DFT results

Q: What does HSE06 on r2SCAN geometries give for a Ga atom (bonded to 4 O; 3.47 Å from the defect) at an O vacancy (charge 0; the missing O was bonded to 4 In; nearest metals In at 2.0 Å, In at 2.1 Å, In at 2.5 Å, In at 2.5 Å and Ga at 3.5 Å) in low-density non-crystalline InGaZnO4 (mass density 5.53 g/cm³) (remark: such values missed their lab check; a learned potential made the glass)?
A: The gallium-71 quadrupolar coupling C_Q is 13.4 MHz.

Task: estimate the rev-vdW-DF2//r2SCAN+rVV10 result for HfCl4 on Si(111) terminated by one F atom per surface Si atom (adsorbed as the whole molecule, 0.87 per square nanometre) (remark: not checked against measurements; an idealized termination; at best metastable, as a reacted form is lower in r2SCAN+rVV10).
Answer: electronic adsorption energy ΔE_ads, exothermic negative -0.29 eV

Task: estimate the RPBE//rev-vdW-DF2 result for the dissociation of adsorbed N2H4 into 2 adsorbed NH2 on Ru(0001) with 5.9 preadsorbed NH per nm² (1.02 nm² of surface per periodic cell) (remark: any barrier to entering the layer is left out).
Answer: transition-state energy referenced to the vapor-phase reactant 0.02 eV

Task: estimate the transition-state theory on r2SCAN+rVV10 result for MoCl5 adsorbed on a full inhibitor layer of acetic acid (bound by AcOH + OH* → C2H3O2* + H2O; 6.7 per nm²) on a-HfO2 with an OH site density of 6.7 sites/nm² (1.19 nm² supercell, gas pressure 10 Pa) (remark: not checked against measurements; one patch of a glass that a learned potential made; with estimated vibrations).
Answer: base-10 logarithm of the equilibrium fractional coverage of the intact adsorbate at 400 °C, without reactions -5.2

Q: What does PBE0-D3(BJ)//ωB97X-D3(BJ) give for the gas-phase dissociative electron attachment e⁻ + nPr → CH3CH2CH + H⁻ (parent molecule: propyl radical) (remark: not checked against measurements; a ground state's spin is unsure)?
A: The thermodynamic energy threshold E_thr at 0 K is 3.91 eV.

Task: estimate the transition-state theory on rev-vdW-DF2//r2SCAN+rVV10 result for the reaction O-H* + HfCp(NMe2)3 → O-Hf(C5H5)(NMe2)2* + HNMe2 (HfCp(NMe2)3 = (cyclopentadienyl)tris(dimethylamido)hafnium) at a full inhibitor layer of benzotriazole (bound by benzotriazole + OH* → C6H4N3* + H2O; 2.1 per nm²), less one molecule per cell, on a-SiO2 with an OH site density of 4.1 sites/nm² (1.45 nm² supercell, gas pressure 10 Pa) (remark: not checked against measurements; from a constrained structure, not a true saddle; one patch of a glass that a learned potential made; the reference layer relaxed to a lower form; the slab has a lower form; with estimated vibrations).
Answer: Arrhenius activation energy for reaction from the adsorbed state (250 °C) 0.08 eV, lg(k/s⁻¹) for the reaction starting from the adsorbed state, 250 °C 9.5, log10 of the reverse rate constant in s⁻¹ at 250 °C 7.7 and log10 of the reaction probability per surface collision at 250 °C -2.3

Q: What does optB88-vdW//rev-vdW-DF2 give for SiC adsorbed on Rh(211) (remark: the same calculation in rev-vdW-DF2 missed its lab check)?
A: The formation energy (gas-phase references: CH4, SiH4, H2) is -0.28 eV.

Q: What does r2SCAN-D4//ωB97X-D3(BJ) give for the gas-phase dissociative ionization e⁻ + SiMe2(OtBu) → SiMe2⁺ + OtBu + 2 e⁻ (remark: not checked against measurements)?
A: The thermodynamic energy threshold E_thr at 0 K is 11.40 eV.